Calculated properties

gaseous AlMe2(CF3)⁻ (doublet, anion of: dimethyl(trifluoromethyl)aluminium) was studied in ωB97X-D3(BJ), where its Hirshfeld atomic charge of Al equals 0.10 e, its Hirshfeld partial charge on each Me ligand equals -0.33 e, its Hirshfeld (stockholder) charge of the trifluoromethyl moiety equals -0.45 e, its Hirshfeld N_α − N_β for the Al atom equals 0.77, its Hirshfeld ρ_s per Me ligand equals 0.08 and its spin population on CF₃ (Hirshfeld) equals 0.07.
Within ωB97X-D3(BJ), gaseous AlCl2(dmp)⁺ (doublet, cation of: dichloro(3-dimethylaminopropyl)aluminium) is found to have a Hirshfeld atomic charge of Al of 0.50 e, a partial charge per Cl atom (Hirshfeld) of -0.14 e, a Hirshfeld charge on the 3-dimethylaminopropyl ligand of 0.78 e, a Hirshfeld N_α − N_β for the Al atom of 0.12, a Hirshfeld atomic spin population of each Cl of 0.03 and a Hirshfeld spin population on the 3-dimethylaminopropyl ligand of 0.80.
Within ωB97X-D3(BJ), gaseous AlH(PH3) (name: hydrido(phosphine)aluminium) is found to have a Hirshfeld atomic charge of Al of 0.04 e, a partial charge (Hirshfeld) of the lone H on central Al of -0.20 e and a sum of Hirshfeld atomic charges over the phosphine ligand of 0.17 e.
Within ωB97X-D3(BJ), gaseous AlMe(PH3) (name: methyl(phosphine)aluminium) is found to have a Hirshfeld atomic charge of Al of 0.12 e, a sum of Hirshfeld atomic charges over the CH3 ligand of -0.26 e and a sum of Hirshfeld atomic charges over the phosphine ligand of 0.14 e.
Within ωB97X-D3(BJ), gaseous AlEtCl⁻ (singlet, anion of: chloro(ethyl)aluminium) is found to have a Hirshfeld atomic charge of Al of -0.15 e, a charge on the ethyl moiety from Hirshfeld population analysis of -0.42 e and a Hirshfeld atomic charge of Cl of -0.43 e.
Within ωB97X-D3(BJ), gaseous Al(iPr)⁺ (doublet, cation of: isopropylaluminium) is found to have a Hirshfeld atomic charge of Al of 0.73 e, an isopropyl Hirshfeld charge of 0.27 e, a Hirshfeld N_α − N_β for the Al atom of 0.45 and a Hirshfeld spin population on the isopropyl ligand of 0.55.
gaseous AlMe2(vinyl)⁻ (doublet, anion of: dimethyl(vinyl)aluminium) was studied in ωB97X-D3(BJ) (remark: the ion is at best metastable), where its Hirshfeld atomic charge of Al equals 0.10 e, its Hirshfeld partial charge on each Me ligand equals -0.35 e, its Hirshfeld charge on the vinyl group equals -0.41 e, its Hirshfeld N_α − N_β for the Al atom equals 0.73, its Hirshfeld ρ_s per Me ligand equals 0.08 and its Hirshfeld spin population of the vinyl group equals 0.11.
gaseous AlMe(iBu) (name: isobutyl(methyl)aluminium) was studied in ωB97X-D3(BJ), where its Hirshfeld atomic charge of Al equals 0.36 e, its sum of Hirshfeld atomic charges over the CH3 ligand equals -0.19 e, its Hirshfeld charge on the isobutyl ligand equals -0.17 e, its Hirshfeld N_α − N_β for the Al atom equals 0.74, its Hirshfeld spin population on the methyl ligand equals 0.10 and its Hirshfeld spin population on the isobutyl ligand equals 0.15.